First-principles data

compound, functional, longitudinal elastic wave velocity [km s⁻¹], transverse sound velocity [km s⁻¹], Debye temperature θD [K]
orthorhombic CrSmO3, SCAN, 6.82, 3.73, 551